Q: What does RPBE give for a sheet of W2Se3Te (ε_biax = +0.8% in plane)?
A: The CBM effective mass is 0.36 m_e.